Computed values

We ran r²SCAN on B_Zr in a-ZrB$_2$ (site average) (remark: not checked against measurements; a learned potential made the glass) and found that its E$_{sub}$ (vs. bulk B and bulk Zr) is 3.52 eV.
We ran r2SCAN+rVV10 on a loss peak (mostly the C-H stretch of CH3 bonded to C; the lower in wavenumber of 2 such) in the infrared difference spectrum (after less before, reacting groups only, field normal to the surface, 20 cm-1 line width) of the step Et* + H* → C2H6 (earlier: C2H6 dissociates at a bond to H) on uncovered (111) face of rhodium (lateral cell size 1.0 nm²) (remark: not checked against measurements; the product may have lower forms) and found that its IR band strength lost per cell, taken as that of one line with the same peak amplitude is 16 km/mol.
When F on O's site next to In on Hf's site in monoclinic HfO2 (P21/c) (charge -1, spin 1/2, on the O site with 3 Hf at a mean 2.08 Å, about C1 symmetry, nucleus: F with 2 Hf at 2.09 to 2.18 Å, 1 In at 2.28 Å and 1 O at 2.37 Å, part of the defect, 2.28 Å from the atom with the most spin) is calculated with HSE (remark: this charge is never the stable one), the integrated spin magnetization in the atom's Voronoi volume is 0.057 electrons, the s-projected spin magnetization within the atom's PAW sphere is 0.007 electrons and the p-orbital spin population in the atom's PAW sphere is 0.016 electrons.
When the aqueous oxidation of the Ge-Si bond of Ge(SiH3)2(OH)-SiH3 (a cluster model of SiGe) by H2O2 with HCl (3 further explicit waters, etchant at 1 mol/L, its parts already together, multistep oxidation) is calculated with ωB97M-V/C-PCM//B3LYP-D4 (remark: this method missed its lab check; ωB97M-V's barriers for Ge and SiGe are far above those from measured etch rates), the free energy of activation ΔG$_{act}$ (25 °C, max. rise from reactants or any prior minimum) is 80.7 kJ/mol and the log10(k$_{Eyring}$/s⁻¹) per bond at 25 °C with 1 mol/L pre-associated etchant is -1.3.
We ran HSE on an O vacancy near the interface of nitrided SiO2 on 4H-SiC(11-20) (distance to interface 1 = 3.4 Å, in a-SiO$_2$, Si coordination number 2) (remark: one site in one model) and found that its total spin magnetic moment (q = +2) is 0.00 μB and its closest Si–Si distance across the vacancy at charge +2 is 4.52 Å.
We ran a mean-field microkinetic model on optB88-vdW//rev-vdW-DF2 (worse than guessing on published processes) on the Co(CH$_2$CHCH$_2$)(CO)$_3$/H$_2$O thermal ALD process for Co on Co(0001) (doses: 10 Pa for 2 s then 100 Pa for 10 s, with 5 s purges) (remark: this model missed its lab check; the model has no sink for the precursor's carbon, so any that stays limits growth; no sign that the precursor is stable; saturation is unsure, as dense layers rebuild the surface) and found that its maximum ALD window temperature in a 50–400 °C scan is 400 °C.
We ran r²SCAN on an O atom (bonded to 1 In and 2 Ga; 3.07 Å from the defect) at an O vacancy holding one H (charge +1; as H on metal; the missing O was bonded to 2 Ga and 1 Zn; nearest metals Ga at 1.7 Å, Ga at 2.2 Å, Zn at 2.7 Å, Ga at 2.9 Å and Ga at 3.5 Å) in a-InGaZnO (In:Ga:Zn = 1:4:1) (remark: not checked against measurements; a learned potential made the glass; without the cell's charged background, about 0.2 eV higher per unit of positive charge; with the core hole its sign may differ) and found that its initial-state O 1s binding energy relative to the average for oxygen in the defect-free film is 0.31 eV and its change in the atom's initial-state O 1s binding energy on introducing the defect is -0.01 eV.
We ran rev-vdW-DF2 on CF$_2$ adsorbed on TiN(111) with F occupying all sites of the next N layer (molecular adsorbate, areal density 1.08 nm⁻²) (remark: an idealized termination; a bond of the surface opens) and found that its closest bonding distance of adsorbate C to surface Ti is 2.16 Å.